Simulation summary

Compound	System	Theory	Remark	Result
wurtzite AlN with Ca on 25% of the cation sites and Sn on 25% of the cation sites	stress-free, one quasi-random Al24Ca12Sn12N48 cell, single domain	HSE	the same calculation in r2SCAN+rVV10 missed its lab check	piezoelectric tensor component d33 11.3 pm/V; piezoelectric tensor component d31 -4.9 pm/V; piezoelectric tensor component d15 -5.1 pm/V; effective piezoelectric coefficient d33,f of a clamped film along c 6.93 pm/V
wurtzite GaN alloyed with Zn and Ge at 12.5% and 12.5% of the cation sites, respectively	σ = 0, monodomain, single SQS configuration, Ga36Zn6Ge6N48	DFT-LDA	the same calculation in r2SCAN+rVV10 missed its lab check	piezoelectric tensor component d33 2.7 pm/V; piezoelectric tensor component d31 -1.5 pm/V; piezoelectric tensor component d15 -3.5 pm/V; effective piezoelectric coefficient d33,f of a clamped film along c 1.96 pm/V
polar orthorhombic (Pca21) Hf0.5Zr0.5O2 with Pr on 6.25% of the cation sites and compensating vacancies on 1.56% of the O sites	stress-free, one quasi-random Hf15Zr15Pr2O63 cell, single domain, axis 1 the long one and 3 along the polarization as counted from fluorite	GGA-PBEsol	not checked against measurements	piezoelectric tensor component d33 -2.8 pm/V; piezoelectric tensor component d31 -2.1 pm/V; piezoelectric tensor component d32 -2.9 pm/V; piezoelectric tensor component d15 -3.3 pm/V; piezoelectric tensor component d24 8.5 pm/V; effective piezoelectric coefficient d33,f of a clamped film along c -4.40 pm/V
polar orthorhombic (Pca21) Hf0.5Zr0.5O2 with La on 3.12% of the cation sites and P on 3.12% of the cation sites	fully relaxed (zero stress), one Hf15Zr15LaPO64 SQS realization, single ferroelectric domain, Voigt axes 1 ∥ long lattice vector and 3 ∥ P counted from fluorite	GGA-PBEsol	not checked against measurements	piezoelectric tensor component d33 -1.7 pm/V; piezoelectric tensor component d31 -3.4 pm/V; piezoelectric tensor component d32 -2.1 pm/V; piezoelectric tensor component d15 -1.9 pm/V; piezoelectric tensor component d24 9.4 pm/V; effective piezoelectric coefficient d33,f of a clamped film along c -3.64 pm/V
polar orthorhombic (Pca21) Hf0.5Zr0.5O2 with Sc on 6.25% of the cation sites and P on 6.25% of the cation sites	fully relaxed (zero stress), one Hf14Zr14Sc2P2O64 SQS realization, single ferroelectric domain, Voigt axes 1 ∥ long lattice vector and 3 ∥ P counted from fluorite	DFT-LDA	not checked against measurements; uncertain, as one strain is very soft; linear only in small strains; functionals disagree widely	piezoelectric tensor component d33 -0.5 pm/V
calcium-doped wurtzite ZnS (33.3% of cation sites)	σ = 0, monodomain, single SQS configuration, Zn32Ca16S48	r²SCAN+rVV10	not checked against measurements; uncertain, as one strain is very soft	piezoelectric tensor component d33 22.3 pm/V; piezoelectric tensor component d31 -8.3 pm/V; piezoelectric tensor component d15 -19.8 pm/V
polar orthorhombic (Pca21) HfO2 with La on 6.25% of the cation sites and P on 6.25% of the cation sites	fully relaxed (zero stress), one Hf28La2P2O64 SQS realization, single ferroelectric domain, Voigt axes 1 ∥ long lattice vector and 3 ∥ P counted from fluorite	r²SCAN	not checked against measurements	piezoelectric tensor component d33 -3.6 pm/V; piezoelectric tensor component d31 -5.9 pm/V; piezoelectric tensor component d32 -3.7 pm/V; piezoelectric tensor component d15 7.5 pm/V; piezoelectric tensor component d24 -3.9 pm/V; effective piezoelectric coefficient d33,f of a clamped film along c -6.48 pm/V
polar orthorhombic (Pca21) Hf0.5Zr0.5O2 with Sr on 3.12% of the cation sites and Ta on 6.25% of the cation sites	fully relaxed (zero stress), one Zr15Hf14Ta2SrO64 SQS realization, single ferroelectric domain, Voigt axes 1 ∥ long lattice vector and 3 ∥ P counted from fluorite	DFT-LDA	not checked against measurements	piezoelectric tensor component d33 -3.1 pm/V; piezoelectric tensor component d31 -1.4 pm/V; piezoelectric tensor component d32 -2.2 pm/V; piezoelectric tensor component d15 -1.5 pm/V; piezoelectric tensor component d24 9.0 pm/V; effective piezoelectric coefficient d33,f of a clamped film along c -4.37 pm/V
wurtzite GaN with Be on 16.7% of the cation sites and Hf on 16.7% of the cation sites	stress-free, one quasi-random Ga32Be8Hf8N48 cell, single domain	r²SCAN	the same calculation in r2SCAN+rVV10 missed its lab check	piezoelectric tensor component d33 9.4 pm/V; piezoelectric tensor component d31 -3.7 pm/V; piezoelectric tensor component d15 -1.7 pm/V; effective piezoelectric coefficient d33,f of a clamped film along c 6.34 pm/V
polar orthorhombic (Pca21) Hf0.5Zr0.5O2 with Sc on 9.38% of the cation sites and P on 9.38% of the cation sites	stress-free, one quasi-random Hf13Zr13Sc3P3O64 cell, single domain, axis 1 the long one and 3 along the polarization as counted from fluorite	r²SCAN	not checked against measurements	piezoelectric tensor component d33 2.5 pm/V; piezoelectric tensor component d31 -2.8 pm/V; piezoelectric tensor component d32 -3.9 pm/V; piezoelectric tensor component d15 0.7 pm/V; piezoelectric tensor component d24 12.2 pm/V; effective piezoelectric coefficient d33,f of a clamped film along c -0.10 pm/V
polar orthorhombic (Pca21) ZrO2 with Mg on 6.25% of the cation sites and W on 6.25% of the cation sites	fully relaxed (zero stress), one Zr28Mg2W2O64 SQS realization, single ferroelectric domain, Voigt axes 1 ∥ long lattice vector and 3 ∥ P counted from fluorite	GGA-PBEsol	not checked against measurements	piezoelectric tensor component d33 -2.6 pm/V; piezoelectric tensor component d31 -4.8 pm/V; piezoelectric tensor component d32 -2.6 pm/V; piezoelectric tensor component d15 -4.3 pm/V; piezoelectric tensor component d24 10.2 pm/V; effective piezoelectric coefficient d33,f of a clamped film along c -4.74 pm/V
polar orthorhombic (Pca21) ZrO2 with Tb on 18.8% of the cation sites and compensating vacancies on 4.69% of the O sites	fully relaxed (zero stress), one Zr26Tb6O61 SQS realization, single ferroelectric domain, Voigt axes 1 ∥ long lattice vector and 3 ∥ P counted from fluorite	r²SCAN+rVV10	not checked against measurements; the polar phase is strongly distorted; a more distorted form of the stress-free polar phase is lower	piezoelectric tensor component d33 -1.0 pm/V; piezoelectric tensor component d31 3.0 pm/V; piezoelectric tensor component d32 -1.9 pm/V; piezoelectric tensor component d15 3.8 pm/V; piezoelectric tensor component d24 12.6 pm/V; effective piezoelectric coefficient d33,f of a clamped film along c -0.88 pm/V
orthorhombic Pca2_1 ZrO2 with La and Sc on 3.12% and 3.12% of the cation sites and compensating V_O on 1.56% of the O sites	fully relaxed (zero stress), one Zr30LaScO63 SQS realization, single ferroelectric domain, Voigt axes 1 ∥ long lattice vector and 3 ∥ P counted from fluorite	r²SCAN	not checked against measurements	piezoelectric tensor component d33 -1.9 pm/V; piezoelectric tensor component d31 -3.2 pm/V; piezoelectric tensor component d32 -3.8 pm/V; piezoelectric tensor component d15 -4.0 pm/V; piezoelectric tensor component d24 7.9 pm/V; effective piezoelectric coefficient d33,f of a clamped film along c -3.98 pm/V
wurtzite Zn0.67Mg0.33O with scandium substituted on 12.5% of cation sites and a compensating cation-vacancy concentration of 6.25% of cation sites	σ = 0, monodomain, single SQS configuration, Zn23Mg16Sc6O48	r²SCAN	the same calculation in r2SCAN+rVV10 missed its lab check; uncertain, as one strain is very soft; functionals disagree widely	piezoelectric tensor component d33 58.3 pm/V
polar orthorhombic (Pca21) HfO2 with Ca on 6.25% of the cation sites and W on 6.25% of the cation sites	fully relaxed (zero stress), one Hf28Ca2W2O64 SQS realization, single ferroelectric domain, Voigt axes 1 ∥ long lattice vector and 3 ∥ P counted from fluorite	r²SCAN+rVV10	not checked against measurements	piezoelectric tensor component d33 -2.2 pm/V; piezoelectric tensor component d31 -3.9 pm/V; piezoelectric tensor component d32 -1.7 pm/V; piezoelectric tensor component d15 -2.8 pm/V; piezoelectric tensor component d24 7.2 pm/V; effective piezoelectric coefficient d33,f of a clamped film along c -3.89 pm/V
polar orthorhombic (Pca21) Hf0.25Zr0.75O2 with Al on 6.25% of the cation sites and compensating vacancies on 1.56% of the O sites	fully relaxed (zero stress), one Zr23Hf7Al2O63 SQS realization, single ferroelectric domain, Voigt axes 1 ∥ long lattice vector and 3 ∥ P counted from fluorite	r²SCAN	not checked against measurements; functionals disagree widely	piezoelectric tensor component d33 -1.1 pm/V; effective piezoelectric coefficient d33,f of a clamped film along c -2.99 pm/V
polar orthorhombic (Pca21) HfO2 with Sc on 12.5% of the cation sites and W on 6.25% of the cation sites	fully relaxed (zero stress), one Hf26Sc4W2O64 SQS realization, single ferroelectric domain, Voigt axes 1 ∥ long lattice vector and 3 ∥ P counted from fluorite	DFT-LDA	not checked against measurements	piezoelectric tensor component d33 -2.6 pm/V; piezoelectric tensor component d31 -3.0 pm/V; piezoelectric tensor component d32 -2.0 pm/V; piezoelectric tensor component d15 -3.0 pm/V; piezoelectric tensor component d24 7.4 pm/V; effective piezoelectric coefficient d33,f of a clamped film along c -4.14 pm/V
wurtzite GaN alloyed with Mg and Sn at 12.5% and 12.5% of the cation sites, respectively	σ = 0, monodomain, single SQS configuration, Ga36Mg6Sn6N48	r²SCAN	the same calculation in r2SCAN+rVV10 missed its lab check	piezoelectric tensor component d33 4.1 pm/V; piezoelectric tensor component d31 -1.9 pm/V; piezoelectric tensor component d15 -3.6 pm/V; effective piezoelectric coefficient d33,f of a clamped film along c 3.00 pm/V
polar orthorhombic (Pca21) Hf0.75Zr0.25O2 with Sc on 12.5% of the cation sites and compensating vacancies on 3.12% of the O sites	fully relaxed (zero stress), one Hf21Zr7Sc4O62 SQS realization, single ferroelectric domain, Voigt axes 1 ∥ long lattice vector and 3 ∥ P counted from fluorite	HSE	not checked against measurements; functionals disagree widely	piezoelectric tensor component d33 -0.4 pm/V; effective piezoelectric coefficient d33,f of a clamped film along c -1.29 pm/V
polar orthorhombic (Pca21) Hf0.25Zr0.75O2 with Ca on 6.25% of the cation sites and compensating vacancies on 3.12% of the O sites	fully relaxed (zero stress), one Zr23Hf7Ca2O62 SQS realization, single ferroelectric domain, Voigt axes 1 ∥ long lattice vector and 3 ∥ P counted from fluorite	HSE	not checked against measurements	piezoelectric tensor component d33 -0.9 pm/V; piezoelectric tensor component d31 -2.4 pm/V; piezoelectric tensor component d32 -3.0 pm/V; piezoelectric tensor component d15 -3.5 pm/V; piezoelectric tensor component d24 6.3 pm/V; effective piezoelectric coefficient d33,f of a clamped film along c -2.53 pm/V
wurtzite Al0.67Sc0.33N with As on 8.33% of the anion sites	stress-free, one quasi-random Al32Sc16N44As4 cell, single domain	r²SCAN+rVV10	this method missed its lab check	piezoelectric tensor component d33 10.3 pm/V; piezoelectric tensor component d31 -4.0 pm/V; piezoelectric tensor component d15 -2.8 pm/V; effective piezoelectric coefficient d33,f of a clamped film along c 6.80 pm/V